When the (0001) surface of MgCuO3 (R-3) (9.1 Å film) is calculated with PBE, the CBM depth below vacuum is 7.28 eV.
When the (11-20) surface of Sn2CSi (P3m1) (7.8 Å film) is calculated with PBE, the CBM depth below vacuum is 4.24 eV.
When the (100) surface of GeO2 (P43212) (10.0 Å film) is calculated with vdW-DF-cx, the specific surface energy is 0.59 J/m2.
When hafnium zirconium nitride (HfZrN) (#31) is calculated with LDA, the mean density of states in a window of roughly ±0.4 eV centred on E_F is 0.487 states/eV per atom.
We ran r²SCAN+rVV10 on a (10-10)-oriented surface of MoAl5 intermetallic (#182) (thickness t = 12.8 Å) and found that its mean density of states in a window of roughly ±0.2 eV centred on E_F is 0.321 states/eV per atom.
When a neutral Si vacancy (site 3 of 7) in CGe4Si7 (Cm) (36-atom cell) is calculated with PBEsol, the mean density of states in a window of roughly ±0.4 eV centred on E_F is 0.165 states/eV per atom.
We ran EAM (force field) on a (10-10)-oriented surface of CoAg intermetallic (#166) (thickness t = 6.2 Å) and found that its specific surface energy is 1.20 J/m2.
When the neutral Nb_Hf defect in hafnium zirconium niobium nitride (HfZrNbN3) (#44) (periodic cell with 30 atoms) is calculated with PBE, the mean density of states in a window of roughly ±0.4 eV centred on E_F is 0.347 states/eV per atom.